Co7Fe [Fmmm, orthorhombic], neutral Co vacancy (V_Co), site 16j at 0.25 0.25 0.13, Co-rich / r2SCAN meta-GGA / defect formation enthalpy ΔHf 1.8 eV
CaIr2O6 [P-31m, trigonal], neutral O vacancy (V_O), O-rich / r2SCAN meta-GGA / defect formation enthalpy ΔHf 3.0 eV
Cs3I4Re3S4 [Fm-3m, cubic], neutral Cs vacancy (V_Cs), Cs-rich / r2SCAN+rVV10 / defect formation enthalpy ΔHf 4.8 eV
copper(II) arsenate [P-1, triclinic], neutral O vacancy (V_O), site 2i at 0.14 0.66 0.64, O-rich / r2SCAN meta-GGA / defect formation enthalpy ΔHf 2.0 eV
Nb3Sb [Pm-3n], neutral Sb vacancy, Sb-rich / r2SCAN meta-GGA (remark: ends as Nb on Sb's site beside a vacancy of Nb) / defect formation enthalpy ΔHf 4.4 eV
BaPtSb [P-6m2], neutral Pt vacancy, Pt-rich / r2SCAN+rVV10 / defect formation enthalpy ΔHf 1.1 eV
Sn3Y5 [P63/mcm, hexagonal], neutral Sn vacancy (V_Sn), Sn-rich / r2SCAN meta-GGA / defect formation enthalpy ΔHf 3.7 eV
Ag2B2S3Se [C2, monoclinic], neutral B vacancy (V_B), B-rich / r2SCAN meta-GGA / defect formation enthalpy ΔHf 2.2 eV
EuPSn [P4/nmm, tetragonal], neutral P vacancy (V_P), P-rich / r2SCAN+rVV10 / defect formation enthalpy ΔHf 1.8 eV
KO3U [Pm-3m, cubic], neutral K vacancy (V_K), K-rich / r2SCAN+U / defect formation enthalpy ΔHf 3.2 eV
β-MoB2 [R-3m], neutral B vacancy, site 6c at 0 0 0.33, B-rich / r2SCAN meta-GGA / defect formation enthalpy ΔHf 0.7 eV
Ge7Si25 [P1], neutral Ge vacancy, site 1a at 0 0 0, Ge-rich / r2SCAN meta-GGA (remark: ends as Si on Ge's site beside a vacancy of Si) / defect formation enthalpy ΔHf 3.5 eV
CaIrO4 [P21, monoclinic], neutral O vacancy (V_O), site 2a at 0.35 0.71 0.8, O-rich / r2SCAN meta-GGA / defect formation enthalpy ΔHf 1.8 eV
LaYPd2Ga2 [P-3m1], neutral La vacancy, La-rich / r2SCAN meta-GGA / defect formation enthalpy ΔHf 3.1 eV
GeNb3O6 [P63/mcm, hexagonal], neutral Nb vacancy (V_Nb), site 2a at 0 0 0.25, Nb-rich / r2SCAN meta-GGA (remark: Another defect let the crystal relax to a form that is 14 meV per atom lower, so the crystal is unstable at 0 K) / defect formation enthalpy ΔHf 1.6 eV
YAl3O6 [C2/c], neutral O vacancy, site 8f at 0.14 -0.03 0.53, O-rich / r2SCAN meta-GGA / defect formation enthalpy ΔHf 6.5 eV
Zr4Pd2O [Fd-3m], neutral Zr vacancy, site 48f at 0.44 0.12 0.12, Zr-rich / r2SCAN meta-GGA / defect formation enthalpy ΔHf 1.9 eV
RuSc3Si3 [Pnma, orthorhombic], neutral Si vacancy (V_Si), site 4c at 0.34 0.25 0.75, Si-rich / r2SCAN meta-GGA / defect formation enthalpy ΔHf 3.0 eV
Ca2Rh [Fm-3m, cubic], neutral Rh vacancy (V_Rh), Rh-rich / r2SCAN meta-GGA / defect formation enthalpy ΔHf 0.7 eV
manganese tetraboride [Pnnm, orthorhombic], neutral B vacancy (V_B), site 4g at 0.23 0.68 0, B-rich / r2SCAN meta-GGA / defect formation enthalpy ΔHf 1.3 eV
NbRh [P4/mmm, tetragonal], neutral Rh vacancy (V_Rh), Rh-rich / r2SCAN meta-GGA / defect formation enthalpy ΔHf 3.1 eV
YCoGe [Pnma], neutral Co vacancy, Co-rich / r2SCAN meta-GGA / defect formation enthalpy ΔHf 0.6 eV
Ba2Ag2NiO2Se2 [I4/mmm], neutral Ag vacancy, Ag-rich / r2SCAN meta-GGA / defect formation enthalpy ΔHf 0.6 eV
BaS5Sn2 [Pccn, orthorhombic], neutral Sn vacancy (V_Sn), Sn-rich / r2SCAN+rVV10 / defect formation enthalpy ΔHf 3.2 eV